Computed values

Crystal & Symmetry & System & Functional & Remark & Result & observed \\
\hline
LaAu4Al3 & P4/mmm & on the lattice of LaAu4Ga3 & HSE & - & bulk modulus 97 GPa & - \\
rhombohedral CoPtGeSi$_3$ & R3m & - & LDA & - & calculated band gap E$_g$ 0.0 eV & - \\
MnPdP & P4/nmm & - & GGA-PBEsol & - & volumetric mass density 8.053 g/cm^3; avg. NN distance r$_{NN}$ 2.241 angstrom; unit-cell parameter a 3.629 angstrom; c 6.023 angstrom; ⟨d$_{NN}$⟩ (Pd site, 8-fold coordination) 2.511 angstrom & - \\
orthorhombic Co$_3$Zn$_2$B$_2$ & Cmmm & spins ferromagnetic & HISS & doubtful: the cell isn't fully relaxed & calculated band gap E$_g$ 0.0 eV & - \\
tetragonal FeNi$_5$ & P4/mmm & +3% biaxial strain in the (001) plane & LDA & - & net magnetic moment μ 0.9 μB/atom & - \\
C3H2F6O4S2 & P21 & - & r2SCAN+D3(BJ) & doubtful & effective mass of electrons 3.28 m₀ & - \\
zinc-blende BeSe & F-43m & - & HSE & - & unit-cell parameter a 5.143 angstrom; volumetric mass density 4.295 g/cm^3; avg. NN distance r$_{NN}$ 2.227 angstrom; shortest Be–X distance (X in the first shell) 2.227 angstrom; longest Be–neighbour distance in the first coordination sphere 2.227 angstrom & a = 5.139 Å (sphalerite, 298 K), density = 4.315 g/cm³ (sphalerite) \\
SnPb5S6 & P2/m & - & M05-2X & - & calculated min. direct gap 2.280 eV & - \\
orthorhombic N & C222$_1$ & at 1.5 GPa & r2SCAN+D4 & - & strong-absorption edge at α = 10 × 10⁴ cm⁻¹ 8.351 eV; reflectivity at 589 nm 3.474 %; n at 589 nm 1.458; imaginary part of the refractive index at 589 nm 0.000; n at 193 nm 1.610; imaginary part of the refractive index at 193 nm 0.000 & N2 (solid) at ambient pressure: refractive index = 1.22 (at 488 nm, 60 K) \\
C4H8N10O8 & P-1 & +1.6% biaxial strain in the (010) plane & r2SCAN+D3(BJ) & doubtful & effective mass of electrons 4.36 m₀ & - \\
cubic VCo$_2$Ge & Fm$\bar{3}$m & - & r²SCAN & - & net magnetic moment μ 0.8 μB/atom & - \\
orthorhombic Mn$_2$SnPb$_3$ & Fmm2 & -1.2% biaxial strain in the (001) plane & GGA-PBEsol & - & density of states within about 0.2 eV of the Fermi energy 0.741 states/eV per atom; spin polarisation near the Fermi level -17.44 %; maximum spin magnetic moment on a single atom 3.002 μ_B; strain energy E$_s$ 2.654 meV/atom; avg. in-plane stress (+ = tension) -1.720 GPa & - \\